Calculated properties

compound & case & functional & remark & result \\
\hline
substitutional Mn on Si sites at the MoSi$_{2}$(110)/TiN(111) interface (tetragonal MoSi$_{2}$, N-terminated TiN) & one impurity atom per 0.71 nm², near-coincidence match of 4:9 surface cells, in-plane rotation 0.1°, misfit accommodated by straining TiN 0.9% and 0.6% & RPBE & not checked against measurements; an idealized interface, with no sites tried inside the TiN; the solute relaxes over 1 Å off that site & segregation energy from a substitutional site in bulk MoSi2 (negative if bound) (most stable site) -1.40 eV \\
sulfur substituted on an Si site at the coincidence interface of tetragonal MoSi$_{2}$(110) with ruthenium(0001) & most strongly compressed Si site, area per solute 1.24 nm², surface cells matched 7:19, θ = 4.2°, ε(Ru) = 1.6% and 1.3% & r²SCAN & not checked against measurements; an idealized interface, with no sites tried inside the Ru & segregation energy from a substitutional site in bulk MoSi2 (negative if bound) -0.23 eV \\
Al substitution for Si at the (114)[1$\bar{1}$0] symmetric tilt GB in C11b-type MoSi$_{2}$ & Si substitutional site, 0.2 Å off the boundary plane, 1 solute/0.81 nm² & r²SCAN & not checked against measurements & segregation energy from a substitutional site in bulk MoSi2 (negative if bound) 0.10 eV \\
Co substituting for Mo at the coincidence interface of tetragonal MoSi2(110) with Si-terminated 3C-SiC(111) & substituting for Mo 3.4 Å from the interface plane, one solute atom per 0.71 nm², matched at 4:9 surface cells, rotated by 0.1°, SiC strained by -2% and -2.3% & r²SCAN & not checked against measurements; an idealized interface, with no sites tried inside the SiC & segregation energy from a substitutional site in bulk MoSi2 (negative if bound) -0.30 eV \\